First-principles data

rev-vdW-DF2 run on pristine (010) surface of β-Ga₂O₃, ordered monolayer of the alcohol C8H18O (R-OH → RO* + H*, R = octyl, H* on a surface anion), surface density 4.37 molecules per nm², 3 in each cell (remark: this kind of calculation missed its lab check) finished: monolayer thickness d between the uppermost atoms of the uncoated substrate and of the molecules, neglecting H = 9.1 angstrom
r2SCAN+rVV10 run on (001)-oriented polar orthorhombic Hf₀.₅Zr₀.₅O₂ (space group Pca2_1) between short-circuited tantalum-terminated TaN(111) electrodes, 8 cation planes thick, ordered alloy, rock-salt TaN strained to fit the film, abrupt single-domain model, polarization counted from cubic fluorite, with 1/2 N added for each outermost cation at its top interface, polarized toward the top interface, at the interface that the polarization points away from (remark: not checked against measurements; an electrode reconstructed; the film became distorted at an interface) finished: number of contacts per unit area between film Zr and electrode Ta atoms = 13.9 per nm², shortest Zr(film)–Ta(electrode) distance = 2.98 angstrom, avg. contact length, film Zr to electrode Ta = 3.46 angstrom
LAK on r2SCAN geometries run on amorphous In-Ga mixed oxide with a molar In-to-Ga ratio of 1:5, In atom (bonded to 5 O; 3.31 Å from the defect) at an O vacancy (charge +2; the missing O was bonded to 3 Ga; nearest metals Ga at 1.6 Å, Ga at 2.4 Å, Ga at 3.1 Å, In at 3.3 Å and Ga at 3.6 Å) (remark: such values missed their lab check, which had only other elements; a learned potential made the glass; includes a lasting rearrangement of the glass) finished: C_Q(¹¹⁵In) = -180 MHz
HISS run on near-interface V_C at the polar faces of 4H-SiC under nitrided SiO₂, 3.2 Å into the 4H-SiC from interface 2, the C face, (000-1), of 4H-SiC against nitrided SiO2, at a site bonded to 4 Si (remark: one site in one model; includes a wider rearrangement of the stack; the carrier is trapped on other atoms nearby; involves a charge that breaks a bond of the interface's own; the same calculation in HSE06 missed its lab check) finished: effective U for charge state 0 = 1.14 eV, effective U for charge state -1 = 0.76 eV
HSE06 on r2SCAN geometries run on amorphous In-Ga mixed oxide with a molar In-to-Ga ratio of 1:1, nearest metal to an H on metal at an O vacancy holding two H (charge 0) (remark: such values missed their lab check, which had only other elements; a learned potential made the glass; some sites include a lasting rearrangement of the glass) finished: mean magnitude of the ¹¹⁵In quadrupolar coupling constant C_Q over 7 sites where that atom is In = 278 MHz, smallest absolute ¹¹⁵In quadrupole coupling constant C_Q among 7 sites where the atom is In = 181 MHz, max. absolute ¹¹⁵In QCC (C_Q, 7 In sites) = 461 MHz, spread (1 s.d.) in the absolute value of the nuclear quadrupole coupling constant C_Q of ¹¹⁵In among 7 sites where the atom is indium = 102 MHz
r2SCAN+rVV10 run on fluorine-passivated Si₀.₅Ge₀.₅(100)-2×1 surface with a single F bonded to every dimer atom, etch step F2(g) → F (on a further Ge and a further Si) + F (on the site's neighbour Si), with the surface's Ge-Si parted (the first reaction of F2 near the Ge-Si dimer bond of (*Ge)(*Si)(*SiF)GeF), at a site with one Ge that starts bonded to F at 1.75, Si at 2.40, Si at 2.47 and Ge at 2.44 Å, 1.22 nm² cell (remark: one random arrangement of the alloy) finished: Δμz per cell (surface with adsorbed products − initial surface, z pointing out of the surface) = -0.01 e Å
DD-r2SCAN run on 4H-carborundum, Al on the C site (Al_C), C_h site, net magnetic moment 1 μB at q = 0 and 0 μB at q = -1, not the lowest-energy form but a metastable one at q = -1 (remark: the same atoms are lower as another defect; such values missed their lab check) finished: reorganisation energy λ for q = 0, starting at the q = -1 equilibrium geometry = 0.36 eV, Huang–Rhys factor on the q = 0 potential energy surface, starting from the q = -1 structure = 5.3, effective vibrational energy ħΩ of the charge 0 state along the 0/-1 configuration coordinate = 61 meV, reorganisation energy λ for q = -1, starting at the q = 0 equilibrium geometry = 0.38 eV, Huang–Rhys factor on the q = -1 potential energy surface, starting from the q = 0 structure = 5.3, effective vibrational energy ħΩ of the charge -1 state along the 0/-1 configuration coordinate = 63 meV
r2SCAN+rVV10 with HSE06 band edges run on Al₂SbAs in P-4m2, P in an interstitial position (Pᵢ), ordered alloy, chemical potentials referenced to the elemental phases (remark: a lower state may be missing; not checked against measurements) finished: defect formation energy with EF halfway between the VBM and CBM = 2.19 eV, favoured charge state with the Fermi energy at the middle of the band gap = 0.00 e
HSE06 on r2SCAN geometries run on amorphous In-Ga-Zn-O (In:Ga:Zn = 5:1:3), O atom (bonded to 3 In; 3.62 Å from the defect) at an O vacancy (charge +2; the missing O was bonded to 2 In and 2 Zn; nearest metals In at 2.1 Å, Zn at 2.2 Å, In at 2.6 Å, Zn at 2.8 Å and In at 3.4 Å) (remark: such values missed their lab check; a learned potential made the glass) finished: ¹⁷O C_Q = 6.09 MHz
r2SCAN ΔSCF on r2SCAN+rVV10 geometries run on amorphous SiO₂ terminated with 2.1 OSiMe3 and 2.1 OH per nm², C atom (in C11H20O2; bonded to 2 C and O) of reacted 2,2,6,6-tetramethyl-3,5-heptanedione (enol) (turned into C12H23O2 (with CH3 from the slab, on Si)), coverage 0.69 × 10¹⁴ cm⁻² (remark: not checked against measurements; one small patch, and a learned potential made the glass; the surface is metastable, as it has a lower form; other products may be lower) finished: core-level C 1s binding-energy shift (relative to C bonded to O and 2 C in gaseous Hthd, 1.32, 1.37 and 1.51 Å from its heavy neighbours) = -1.69 eV, initial-state part of the C 1s shift (relative to C bonded to O and 2 C in gaseous Hthd, 1.32, 1.37 and 1.51 Å from its heavy neighbours) = -1.08 eV, final-state (screening) part of the C 1s shift (relative to C bonded to O and 2 C in gaseous Hthd, 1.32, 1.37 and 1.51 Å from its heavy neighbours) = -0.61 eV
r2SCAN on r2SCAN+rVV10 geometries run on amorphous Al2O3 with 7.2 OH per nm², surface Al atom (bonded to 4 O, and to N of the adsorbate; 1.7 Å below the adsorbate-free surface's top heavy atom) beside intact adsorbed SiH2(NEt2)2, coverage 0.45 per nm² (remark: one small patch, and a learned potential made the glass; the surface is metastable, as it has a lower form) finished: atoms-in-molecules (AIM) charge on Al in the ground state = 2.51 e, atoms-in-molecules (AIM) charge on Al with the core vacancy present and its charge counted = 2.89 e
harmonic transition-state theory on RPBE//rev-vdW-DF2 run on Ta(CH₃)₃Cl₂* → Ta(CH₂)(CH₃)₂Cl₂* + H* step on TaSi₂(10-12) with Si termination and 13.8 H per nm² preadsorbed, 1.53 nm² surface supercell (remark: the surface itself rearranges; may be too fast, as any rise to the separated fragments isn't counted; the reactant is unbound in this method, so this means little) finished: log10(k1/s⁻¹), forward step, T = 200 °C = -11.2, log10(k1/s⁻¹), forward step, T = 300 °C = -7.2, log10(k1/s⁻¹), forward step, T = 400 °C = -4.4
r²SCAN run on cubic yttrium sesquioxide in Ia-3, Al on the Y site (Al_Y), charge +1, C1 but nearly C2 symmetry, local vibrational mode: the only one, mainly a stretch of O-Al (remark: its lab check passed, but had no case like this; may lie within the host's longitudinal optical band) finished: harmonic frequency ω = 646 1/cm, harmonic frequency ω with an O atom 1.83 Å away from the defect's Al labeled as ¹⁸O instead of ¹⁶O = 634 1/cm
HSE run on N replacing O near the interface of an amorphous Al₂O₃ layer on amorphous In₃GaZn₂O₈, 0.1 Å into the amorphous In3GaZn2O8 from interface 1, at a site bonded to 1 Al + 1 Ga + 1 In, Fermi level at the VBM of amorphous In3GaZn2O8, against N2 molecules and O2 molecules (remark: one site in one model; includes a wider rearrangement of the stack; its depth differs with its charge; not checked against measurements) finished: formation energy of the defect with charge q = +2 = 0.78 eV
r²SCAN run on molybdenum monocarbide (MoC) in P-6m2, vacancy-mediated Cd diffusion, replacing molybdenum, with a molybdenum-site vacancy as its partner (remark: this method missed its lab check) finished: Q at fixed vacancy concentration = 2.75 eV
HSE06+D3(BJ)//r2SCAN+rVV10 run on a 2-atom Re cluster on bare wurtzite ZnO(10-10), lowest form found, unreacted with the surface (remark: the same calculation in r2SCAN+rVV10 missed its lab check; rests on an intact structure that is metastable against reacting with the surface) finished: energy gain per atom on clustering of isolated adatoms (positive if clustering is favourable) = 1.51 eV, detachment energy of one atom to an isolated adatom = 3.03 eV, E_bind per atom, free-atom reference (positive = stable) = 3.48 eV
RPBE//r2SCAN+rVV10 run on clean GaAs(001) with α-type c(4×4) reconstruction, reaction As4(g) → As4* (adsorption of a growth species), surface cell area 1.28 nm² (remark: not checked against measurements) finished: E_ads (negative for exothermic adsorption) = 0.08 eV
RPBE run on unbroken Al-O bond near the interface between amorphous Al₂O₃ and SnO(001), 0.4 Å into the amorphous Al2O3 from interface 1, total charge 0, reaction: Al-O + H2 → Al-H + H-O (remark: one path at one site in one model; an end point may not be fully relaxed; may include a change elsewhere in the stack; the products have a lower arrangement; not checked against measurements) finished: energy difference between final and initial states, E_f − Ei = 0.16 eV
HSE06 ΔSCF on r2SCAN geometries run on rhombohedral perovskite lanthanum aluminium oxide, Mg on the Al site paired with F on the O site (Mg_Al–F_O), charge 0, atom: O with 1 Al at 1.85 Å, 1 Mg at 1.99 Å and 4 La at 2.46 to 2.91 Å, 2.0 Å from the defect (remark: such values missed their lab check) finished: ΔEB(O 1s) relative to the perfect crystal = -0.35 eV
r2SCAN ΔSCF on r2SCAN+rVV10 geometries run on bare C54-TiSi2(001), F atom (bonded to C, and to Ti of the surface) of intact adsorbed octafluorocyclobutane, coverage 0.64 per nm² (remark: its lab check passed, but had no case like this; the thin slab distorts; the surface is metastable, as it has a lower form; at best metastable, as a reacted form is lower) finished: F 1s core-level binding energy relative to EF (calibrated against one experimental peak) = 688.80 eV
RPBE//rev-vdW-DF2 run on elementary step CCHCHCHCC* + * → CCHCHCHC* + C* on Rh(100) (remark: not checked against measurements) finished: reaction energy with each species adsorbed separately = -0.33 eV
r²SCAN run on cobalt disilicide (CoSi₂) in Fm-3m, (111) cleavage with N replacing Si atoms at the fracture plane, CaF2-type structure, N areal density 2.05 nm⁻² or 1 per 4 in-plane primitive cells, neutral supercell, cut between layers spaced 1.53 Å, Si outermost on both faces (remark: not checked against measurements; r2SCAN probably overstates the clean faces' magnetism) finished: change in rigid work of separation per N atom relative to the pure crystal = -0.05 eV, ideal cleavage strength (rigid separation) = 31.4 GPa, relative change in cohesive strength (peak traction) vs. the pure crystal = 2.1 %
TASK on r2SCAN geometries run on BAs (space group F-43m) doped with Mg to 2.3×10²¹ cm⁻³ (6.25% substitution of B), regularly spaced neutral dopants, constrained to the pristine r2SCAN cell, no SO coupling (remark: not checked against measurements) finished: shift of the valence band maximum on doping, referenced to the host atomic cores = 0.404 eV, VBM spectral weight = 79 %, Mg contribution to the valence band maximum = 2.1 %, CBM shift upon doping, with host-core alignment = 0.174 eV, CBM spectral weight = 90 %, Mg contribution to the conduction band minimum = 1.2 %
r2SCAN+rVV10 run on adsorbate-free cubic-phase TaN(100) with structural distortion, Si atom (in SiH; bonded to H, and to N and 2 Ta of the surface) of reacted SiH3 (split into SiH (on N and Ta) and 2 × H (on Ta)), coverage 0.65 × 10¹⁴ cm⁻² (remark: the thin slab distorts; the surface is metastable, as it has a lower form; other products may be lower) finished: interatomic distance between bonded Si and H atoms = 1.49 angstrom, Si–N bond length to the surface = 1.77 angstrom, shortest Si–Ta bond length to the surface = 2.54 angstrom, distance from Si to the farthest surface Ta atom bonded to it = 2.55 angstrom, height along the surface normal, measured from the adsorbate-free slab's topmost heavy atom = 1.2 angstrom
r2SCAN on HSE06 geometries run on diamond cubic elemental silicon, Ni in an interstitial position paired with a substitutional Ga impurity (Niᵢ–Ga_Si), charge 0, spin 1/2, about Cs symmetry, nucleus: Si with 4 Si at 2.34 to 2.36 Å, 4.47 Å from the atom with the most spin, mean of 2 alike finished: net unpaired spin inside the atomic Voronoi polyhedron = 0.019 electrons
r2SCAN+rVV10 run on tetragonal PbTiO₃ (001) (space group P4mm) grown on SrO-terminated SrRuO₃(001) and capped by SrO-terminated SrVO₃(001), in short circuit, 17 cation planes thick, ending in TiO2, cubic perovskite SrRuO3 and cubic perovskite SrVO3 strained to fit the film, abrupt single-domain model, polarized away from the top interface (remark: not checked against measurements; carriers spilled into the film in r2SCAN+rVV10, so barriers and fields reflect a pinned band edge, not the interface) finished: out-of-plane E-field in the film (negative if depolarizing) = -3.9 MV/cm
HSE run on H-decorated O vacancy near the interface of amorphous HfO₂ on amorphous SiO₂, at a depth of 0.8 Å in amorphous SiO₂ from interface 1 (remark: one site in one model; not checked against measurements) finished: energy gain on capture of a free H atom (positive if bound) without change of the charge state +1 = 3.46 eV, energy gain on capture of a free H atom (positive if bound) without change of the charge state 0 = 0.35 eV, H binding energy with EF at midgap of a-HfO₂ (free-atom reference, positive = bound) = 2.14 eV
r²SCAN run on amorphous In-Ga-Zn-O (In:Ga:Zn = 1:4:1), Ga atom (bonded to 5 O; 2.58 Å from the defect) at an O vacancy holding two H (charge +2; as one H on metal and a hydroxyl; the missing O was bonded to 1 In, 1 Ga and 1 Zn; nearest metals Ga at 2.1 Å, Zn at 2.2 Å, In at 2.7 Å, Ga at 2.8 Å and Zn at 3.1 Å) (remark: such values missed their lab check; a learned potential made the glass) finished: ⁷¹Ga quadrupolar coupling constant C_Q = 11.2 MHz, EFG asymmetry parameter η = 0.56
r2SCAN ΔSCF on r2SCAN+rVV10 geometries run on clean (100) surface of copper, surface Cu atom (bonded to H and 8 Cu; level with the adsorbate-free surface's top heavy atom; one of 4 alike) beside the adsorbed product of the step H2O → OH* + H* (H2O dissociates at a bond to H), coverage 0.99 × 10¹⁴ cm⁻² (remark: the product may have lower forms) finished: Cu 2p3/2 core-level binding energy relative to EF (calibrated against one experimental peak) = 932.63 eV, ΔBE(Cu 2p3/2) vs. the substrate peak = -0.18 eV, Cu 2p3/2 XPS shift due to initial-state effects, measured from the substrate's own peak = -0.42 eV, final-state component of the Cu 2p3/2 CLS (referenced to the substrate line) = 0.24 eV
HSE06 on r2SCAN geometries run on amorphous Ga-Zn mixed oxide with a molar Ga-to-Zn ratio of 1:5, Ga atom (bonded to 4 O; 3.97 Å from the defect) at an O vacancy (charge 0; the missing O was bonded to 4 Zn; nearest metals Zn at 1.5 Å, Zn at 1.8 Å, Zn at 1.9 Å, Zn at 2.5 Å and Zn at 3.3 Å) (remark: such values missed their lab check; a learned potential made the glass) finished: ⁷¹Ga quadrupolar coupling constant C_Q = -10.1 MHz
harmonic transition-state theory on optB88-vdW//rev-vdW-DF2 run on the reaction Si3H8* → SiH3SiH2SiH2* + H* on Ni/Si-terminated NiSi(111) precovered with 1.9 (EtCp) per nm², 1.54 nm² cell (remark: the same calculation in rev-vdW-DF2 missed its lab check on clean surfaces' barriers; a lower path, on which other bonds change too, may exist) finished: log10(k1/s⁻¹), forward step, T = 200 °C = 5.0, log10(k1/s⁻¹), forward step, T = 300 °C = 6.3, log10(k1/s⁻¹), forward step, T = 400 °C = 7.2, common logarithm of the rate constant of the back reaction in s⁻¹ per site, at 300 °C and unit coverages = -4.9, base-10 logarithm of the reaction probability per incident gas molecule at 300 °C, if not blocked by the layer = -5.8
PBEsol (partly with r2SCAN force constants) + T-matrix and Boltzmann transport run on wurtzite indium mononitride in P6₃mc, O in an interstitial position (Oᵢ), q = +1, S = 1/2, no electron-phonon scattering, defect density 1e20 cm⁻³, orientational average (remark: the same calculation in r2SCAN missed its lab check on dopants that give free carriers; the defect's scattering is probably a little low; leaves out scattering by the defect's spin or reorientation; from a small supercell, whose images affect the defect strongly; the host's gap nearly or wholly closes in this functional; rough, as an atom is too loosely held to be harmonic) finished: phonon thermal conductivity at 300 K with mean free paths limited to 20 nm by boundary scattering = 9.00 W m⁻¹ K⁻¹, phonon thermal conductivity at 300 K with mean free paths limited to 100 nm by boundary scattering = 18.5 W m⁻¹ K⁻¹, phonon thermal conductivity at 300 K with mean free paths limited to 1000 nm by boundary scattering = 31.9 W m⁻¹ K⁻¹